DFT results

formula & system & method & remark & result \\
\hline
oxygen vacancy near the a-SiO2/a-InGaZnO4 interface & a-SiO2 side of interface 2, d = 1.5 Å & HISS & one site in one model; one charge is only metastable; includes a wider rearrangement of the stack; an unsure charge correction; the same calculation in HSE06 missed its lab check & defect level (+2/+1) above EV of a-InGaZnO4 5.85 eV \\
N interstitial near the amorphous Al2O3/amorphous InGaZnO4 interface & 1.1 Å into the amorphous InGaZnO4 from interface 1, bonded to 1 Ga + 2 O at charge +3, bonded to 1 Al + 1 Ga + 1 O + 1 Zn at charge -1 & DFT-HSE06 & one site in one model; one charge is only metastable; the glass itself may hold the carrier; this method missed its lab check & defect level (0/-1) above EV of a-InGaZnO4 2.63 eV; EC − Et (0/-1, a-InGaZnO4) 0.00 eV; defect level (0/-1) above EV of a-Al2O3 2.23 eV; EC − Et (0/-1, a-Al2O3) 3.21 eV \\